Calculated properties

| Crystal | Symmetry | Case | Method | Remark | Result |
|---|---|---|---|---|---|
| o-hafnium oxide | Pca2_1 | complex formed by a substitutional aluminum impurity at the hafnium site and a substitutional lanthanum impurity at the hafnium site (Al_Hf–La_Hf) | HSE | - | net spin moment (charge -2) 0 μB |
| theta-alumina | - | complex formed by the aluminum vacancy and the oxygen vacancy (V_Al–V_O) | HSE | another spin is within 0.1 eV | net spin moment (charge +2) 3 μB |
| alpha-quartz silica | - | complex formed by a substitutional carbon impurity at the silicon site and a substitutional magnesium impurity at the silicon site (C_Si–Mg_Si) | HSE | the host may rearrange around C_Si–Mg_Si(+1); C_Si–Mg_Si can rearrange into a lower defect | net spin moment (charge +1) 1 μB |
| GaN (gallium nitride) | - | complex formed by a substitutional carbon impurity at the gallium site and a substitutional manganese impurity at the gallium site (C_Ga–Mn_Ga) | HSE | - | net spin moment (charge +3) 2 μB; net spin moment (charge +2) 3 μB; net spin moment (charge +1) 4 μB; net spin moment (charge 0) 5 μB |
| monoclinic zirconia | - | complex formed by a substitutional strontium impurity at the zirconium site and a substitutional tantalum impurity at the zirconium site (Sr_Zr–Ta_Zr) | HSE | - | net spin moment (charge -1) 0 μB; net spin moment (charge -2) 1 μB |
| HfZrO4 | Pc | Sc on Hf's site next to Sr on Hf's site, an ordered alloy | HSE | - | net spin moment (charge 0) 1 μB; net spin moment (charge -1) 0 μB; net spin moment (charge -3) 0 μB |